First-principles data

| Formula | Case | Functional | Remark | Initial (pre-modification) average ICOHP of the surviving Si–Si back bonds of a lifted surface Si that gains 3 F from the added atoms [eV] | Average ICOHP per intact back bond to Si on the modified surface (raised surface Si coordinated by 3 added F) [eV] |
|---|---|---|---|---|---|
| Si(110):H with one H on every top-layer Si atom, after uptake of 3.2 HF per nm² | surface unit cell of 1.25 nm² | r2SCAN+rVV10 | a rebuilt layer, which a real surface needn't reach; from a provisional projection | -5.58 | -6.17 |